Calculations on tetragonal intermetallic Ti2FeCoAl8 [I4/mmm, No. 139] with HISS yield a mean density of states in a window of roughly ±0.4 eV centred on EF of 0.271 states/eV per atom, a spin polarization near the Fermi level of 14.98 % and a largest local spin magnetic moment μ_spin of 1.737 μB.
Calculations on GaSc4N5 [Imm2] with DFT-PBEsol yield a ΔHf of -1.44 eV per atom.
Calculations on CdHg2Zn2Te5 [I-4m2] with LAK (remark: doubtful: it includes the strain energy of another functional's geometry) yield a ΔHf of -0.35 eV per atom.
Calculations on tetragonal intermetallic Ta2MoZn [P4/mmm, No. 123] with r2SCAN+SOC yield a ΔHf of -0.10 eV per atom.